DFT results

We ran r2SCAN meta-GGA on InGa2N3 (Cmc21) and found that its formation enthalpy is -0.44 eV per atom. We ran r2SCAN meta-GGA on Cd6Nd2Se9 (P-31m) and found that its formation enthalpy is -1.15 eV per atom. When Hf3ON (Fddd) is calculated with DFT (PBEsol), the formation enthalpy is -1.74 eV per atom. When SnFe7 (Im-3m) is calculated with r2SCAN meta-GGA, the formation enthalpy is 0.07 eV per atom. We ran r2SCAN+U on VCr3Mg2O8 (R-3m) and found that its formation enthalpy is -2.63 eV per atom. When Au3GdO6 (P31m) is calculated with HSE06 hybrid DFT, the formation enthalpy is -0.94 eV per atom. When InZnNS (Pmn2_1) is calculated with r2SCAN+rVV10, the formation enthalpy is -0.53 eV per atom. We ran HSE06 hybrid DFT on SrBa8O9 (I4/mmm) and found that its formation enthalpy is -2.57 eV per atom. We ran r2SCAN meta-GGA on 4H-Ag and found that its formation enthalpy is 0.00 eV per atom. When Nb4MoGaAl2 (Fmmm) is calculated with r2SCAN meta-GGA, the formation enthalpy is -0.33 eV per atom. We ran HSE06+D3 on CuSe (P6_3/mmc) and found that its formation enthalpy is -0.04 eV per atom. When CuSe (α, P63/mmc) is measured, the formation enthalpy is -39.5 kJ/mol, or -0.205 eV/atom (298.15 K, direct synthesis calorimetry). We ran r2SCAN meta-GGA on Mn2N (P4_2/mnm) and found that its formation enthalpy is -0.49 eV per atom. When parawollastonite (CaSiO3) is calculated with r2SCAN meta-GGA, the formation enthalpy is -3.28 eV per atom. In the lab, CaSiO3 (triclinic, P-1) shows a formation enthalpy of -1635 kJ/mol. When MoV3N4 (P6_3/mmc) is calculated with r2SCAN meta-GGA, the formation enthalpy is -1.11 eV per atom. We ran r2SCAN meta-GGA on HoScGa (Pnma) and found that its formation enthalpy is -0.56 eV per atom. We ran r2SCAN meta-GGA on ZnInAlO4 (P2/m) and found that its formation enthalpy is -2.30 eV per atom. We ran r2SCAN+rVV10 on P4S6 (F-43m) and found that its formation enthalpy is -0.12 eV per atom. In the lab, P2S3 (phase not stated) shows a formation enthalpy of -80 kJ/mol. When CsBa2Pd2Si15 (Imma) is calculated with r2SCAN meta-GGA, the formation enthalpy is -0.20 eV per atom. When GaVB2O6 (R-3) is calculated with r2SCAN meta-GGA, the formation enthalpy is -2.49 eV per atom. When HfGeAs (P4/nmm) is calculated with r2SCAN meta-GGA, the formation enthalpy is -0.71 eV per atom. We ran r2SCAN meta-GGA on Ti3Sc2O9 (Cc) and found that its formation enthalpy is -3.49 eV per atom. When Cu2Zn3O5 (I-4m2) is calculated with r2SCAN+U, the formation enthalpy is -1.31 eV per atom. When FeMn2KO6 (P-31m) is calculated with r2SCAN+U, the formation enthalpy is -1.88 eV per atom. We ran r2SCAN meta-GGA on Ca5Pb3Zr8O24 (R3) and found that its formation enthalpy is -3.24 eV per atom.